r²SCAN+SOC gives Au<sub>2</sub>Ag(001) [I4/mmm] (12.3 Å film) (remark: doubtful: the k-mesh, or the interpolation on it, may be too coarse) a near-Fermi-level density of states (DOS, window half-width ≈ 0.2 eV) of 0.284 states/eV per atom. r²SCAN+SOC predicts that LaRh<sub>2</sub>P<sub>2</sub>(100) [P4/nmm] (12.5 Å film) has a near-Fermi-level density of states (DOS, window half-width ≈ 0.2 eV) of 0.354 states/eV per atom. DFT (PBEsol) predicts that Ca<sub>2</sub>Ni<sub>2</sub>Ge(010) [C2/c] (11.0 Å film) has a near-Fermi-level density of states (DOS, window half-width ≈ 0.2 eV) of 0.597 states/eV per atom. HSE06 hybrid DFT gives a (110) film of Ca2Sn2AsP (about 12 Å thick, with Y for the outermost Ca) (remark: doubtful) a near-Fermi-level density of states (DOS, window half-width ≈ 0.2 eV) of 0.147 states/eV per atom. DFT (PBEsol) gives AgAuCuSn [P3m1] a near-Fermi-level density of states (DOS, window half-width ≈ 0.2 eV) of 0.385 states/eV per atom and a Fermi velocity averaged over the Fermi surface of 9.186 10⁵ m/s. DFT (PBEsol) predicts that Ti<sub>2</sub>TaMo<sub>6</sub> [C2/m] has a near-Fermi-level density of states (DOS, window half-width ≈ 0.2 eV) of 0.845 states/eV per atom. DFT (PBEsol) predicts that Ca3InO [P63/mmc] has a near-Fermi-level density of states (DOS, window half-width ≈ 0.2 eV) of 0.755 states/eV per atom, an arithmetic mean of the Voigt and Reuss shear moduli of 15.94 GPa, a Hill-averaged Young's modulus of 42.62 GPa, an elastic constant C<sub>11</sub> of 86.90 GPa, an elastic constant C<sub>12</sub> of 30.58 GPa and an elastic constant C<sub>13</sub> of 11.17 GPa. HSE06 hybrid DFT predicts that a thin film exposing the (100) face of LaAu<sub>2</sub>ZnAl (about 8 Å thick, with Si for the outermost Al) has a near-Fermi-level density of states (DOS, window half-width ≈ 0.2 eV) of 0.420 states/eV per atom. HSE06 hybrid DFT predicts that La<sub>2</sub>Sc<sub>2</sub>Bi<sub>2</sub>P(100) [I4/mmm] (7.3 Å film) has a near-Fermi-level density of states (DOS, window half-width ≈ 0.2 eV) of 0.811 states/eV per atom. DFT (PBEsol) predicts that MnFe<sub>2</sub>Pt [I4/mmm] (remark: not the ground state) has a near-Fermi-level density of states (DOS, window half-width ≈ 0.2 eV) of 0.919 states/eV per atom, a Fermi velocity averaged over the Fermi surface of 3.138 10⁵ m/s, a DOS spin polarization near E<sub>F</sub> of 0.15 %, an elastic constant C<sub>11</sub> of 214.7 GPa, an elastic constant C<sub>12</sub> of 225.3 GPa and an elastic constant C<sub>13</sub> of 117.8 GPa. HSE06 hybrid DFT gives a thin film exposing the (11-20) face of Ta<sub>4</sub>SnC<sub>2</sub>P (about 8 Å thick (on the ordered crystal's own axes)) a near-Fermi-level density of states (DOS, window half-width ≈ 0.2 eV) of 0.378 states/eV per atom. DFT (PBEsol) predicts that NiAg<sub>8</sub> [I4/mmm] has a near-Fermi-level density of states (DOS, window half-width ≈ 0.2 eV) of 0.335 states/eV per atom, an arithmetic mean of the Voigt and Reuss shear moduli of 38.68 GPa, a Hill-averaged Young's modulus of 105.3 GPa, an elastic constant C<sub>11</sub> of 186.1 GPa, an elastic constant C<sub>12</sub> of 78.62 GPa and an elastic constant C<sub>13</sub> of 115.1 GPa. PBEsol+U gives ErAu<sub>4</sub> [I4/m] a near-Fermi-level density of states (DOS, window half-width ≈ 0.2 eV) of 0.281 states/eV per atom, a DOS spin polarization near E<sub>F</sub> of -7.76 % and a largest local spin magnetic moment μ<sub>spin</sub> of 3.021 Bohr magnetons. DFT (PBEsol) gives AuCuIn [I4mm] a near-Fermi-level density of states (DOS, window half-width ≈ 0.2 eV) of 0.290 states/eV per atom and a Fermi velocity averaged over the Fermi surface of 11.14 10⁵ m/s. TM predicts that the (110) surface of FeSi2 [Fm-3m] (7.6 Å film) has a near-Fermi-level density of states (DOS, window half-width ≈ 0.2 eV) of 0.706 states/eV per atom. DFT (PBEsol) gives a thin film exposing the (111) face of Mn<sub>3</sub>Sb (about 9 Å thick, with Rh for the outermost Mn) a near-Fermi-level density of states (DOS, window half-width ≈ 0.2 eV) of 0.888 states/eV per atom, a DOS spin polarization near E<sub>F</sub> of 18.83 % and a largest local spin magnetic moment μ<sub>spin</sub> of 2.334 Bohr magnetons. r2SCAN meta-GGA predicts that TiTaB<sub>3</sub>(001) [Cmcm] (10.7 Å film) has a near-Fermi-level density of states (DOS, window half-width ≈ 0.2 eV) of 0.287 states/eV per atom. r²SCAN+rVV10 gives ScZrRu<sub>2</sub>(110) [Fm-3m] (9.0 Å film) a near-Fermi-level density of states (DOS, window half-width ≈ 0.2 eV) of 0.852 states/eV per atom. DFT (PBEsol) predicts that CsCl-type SmTl has a near-Fermi-level density of states (DOS, window half-width ≈ 0.2 eV) of 5.051 states/eV per atom, a Fermi velocity averaged over the Fermi surface of 0.774 10⁵ m/s, a DOS spin polarization near E<sub>F</sub> of 88.67 % and a largest local spin magnetic moment μ<sub>spin</sub> of 5.736 Bohr magnetons. HSE06 hybrid DFT predicts that CaScHf<sub>2</sub>N<sub>4</sub>(110) [Imma] (9.1 Å film) has a near-Fermi-level density of states (DOS, window half-width ≈ 0.2 eV) of 0.122 states/eV per atom. HSE06 hybrid DFT predicts that PtCu<sub>2</sub>(001) [I4<sub>1</sub>/amd] (22.3 Å film) has a near-Fermi-level density of states (DOS, window half-width ≈ 0.2 eV) of 0.284 states/eV per atom. HSE06 hybrid DFT predicts that a thin film exposing the (110) face of cerium dicarbide (CeC<sub>2</sub>) (about 10 Å thick) has a near-Fermi-level density of states (DOS, window half-width ≈ 0.2 eV) of 0.582 states/eV per atom. HISS+SOC predicts that the (100) surface of La2AgCu [Pmn21] (7.0 Å film) has a near-Fermi-level density of states (DOS, window half-width ≈ 0.2 eV) of 0.762 states/eV per atom. SOGGA predicts that Au<sub>5</sub>Ag<sub>2</sub>In<sub>3</sub>(001) [C2/c] (5.2 Å film) (remark: doubtful) has a near-Fermi-level density of states (DOS, window half-width ≈ 0.2 eV) of 0.336 states/eV per atom. TM gives MnPt<sub>3</sub> [P6<sub>3</sub>/mmc] a near-Fermi-level density of states (DOS, window half-width ≈ 0.2 eV) of 0.876 states/eV per atom, a DOS spin polarization near E<sub>F</sub> of 9.87 % and a largest local spin magnetic moment μ<sub>spin</sub> of 3.791 Bohr magnetons. In the lab, MnPt3 (Cu3Au type, Pm-3m) shows an ordered moment of 3.6 μB (for Mn, 77 K, atomically ordered). mBEEF gives MgPd<sub>2</sub>As(001) [Cmcm] (10.8 Å film) a near-Fermi-level density of states (DOS, window half-width ≈ 0.2 eV) of 0.479 states/eV per atom. HSE06 hybrid DFT predicts that Ti<sub>2</sub>NbCN<sub>2</sub>(110) [I4/mmm] (8.6 Å film) has a near-Fermi-level density of states (DOS, window half-width ≈ 0.2 eV) of 0.318 states/eV per atom. PBEsol+SOC predicts that Cu<sub>4</sub>MnTe<sub>4</sub>(001) [I-42m] (5.9 Å film) has a near-Fermi-level density of states (DOS, window half-width ≈ 0.2 eV) of 0.538 states/eV per atom, a largest local spin magnetic moment μ<sub>spin</sub> of 3.534 Bohr magnetons and a largest single-atom μ<sub>orb</sub> (magnitude) of 0.105 Bohr magnetons. r²SCAN+SOC gives TiTaMo<sub>2</sub>(001) [Cmcm] (9.0 Å film) a near-Fermi-level density of states (DOS, window half-width ≈ 0.2 eV) of 0.968 states/eV per atom. r2SCAN meta-GGA gives a thin film exposing the (111) face of YbTl<sub>3</sub> (about 8 Å thick, with Pb for the outermost Tl) (remark: doubtful) a near-Fermi-level density of states (DOS, window half-width ≈ 0.2 eV) of 0.183 states/eV per atom. AM05 predicts that LaAuZn<sub>2</sub>In(100) [I-4m2] (4.4 Å film) (remark: doubtful) has a near-Fermi-level density of states (DOS, window half-width ≈ 0.2 eV) of 0.686 states/eV per atom. DFT-LDA predicts that Ti<sub>3</sub>CuGa<sub>3</sub>(100) [C2/m] (9.8 Å film) has a near-Fermi-level density of states (DOS, window half-width ≈ 0.2 eV) of 0.990 states/eV per atom.